Calculated properties

With r²SCAN, we obtain for BaCa3Mg2 (space group P4/mmm, #123) a logarithmic derivative of the magnetic moment with respect to volume of 1.03 and a bulk modulus −V(∂P/∂V) of 18.4 GPa.

With r²SCAN, we obtain for Ba3SbO6 (space group P21/c) a logarithmic derivative of the magnetic moment with respect to volume of 0.23 and a bulk modulus −V(∂P/∂V) of 92.3 GPa.

Calculations on GdMoC2 (space group Pnma, #62) with r²SCAN yield a logarithmic derivative of the magnetic moment with respect to volume of 0.03 and a bulk modulus −V(∂P/∂V) of 197 GPa.

Calculations on CrSbSe4 (space group C2/m, #12) with r2SCAN+rVV10 yield a logarithmic derivative of the magnetic moment with respect to volume of 0.33 and a bulk modulus −V(∂P/∂V) of 31.5 GPa.